r2SCAN on r2SCAN+rVV10 geometries run on Si(100)-(2×1), with one OH and one H on each dimer, and every OH on the same side of the row, Si atom (in SiH3; bonded to 3 H, and to Si of the surface) of reacted Si2H6 (split into SiH3 (on Si) and H4OSi (with OH from the slab, with no bond to the surface)), coverage 0.85 per nm² (remark: other products may be lower) finished: Q_Bader of Si (ground state) = 1.95 e, final-state partial charge on Si from Bader analysis, including the charge of the core hole = 0.87 e, gain in QTAIM electron population of the adsorbate due to the core hole (exaggerates the charge transfer) = 0.86